Calculated properties

We ran a mean-field microkinetic model on rev-vdW-DF2 (worse than guessing on published processes) on thermal ALD of Mo on Mo(321) from MoCp(CO)2(NO), then O3, then H2 (doses: 10 Pa for 2 s then 100 Pa for 10 s then 100 Pa for 10 s, with 5 s purges) (remark: this model missed its lab check; every site acts as a step edge in the model; the model has no sink for the precursor's carbon, so any that stays limits growth; saturation is unsure, as dense layers rebuild the surface; no growth of Mo, with solid MoO2 favoured; that may be false, as this functional puts deposition too far uphill) and found that its net growth per cycle (GPC) of Mo at 100 °C is 0.00 atoms/nm².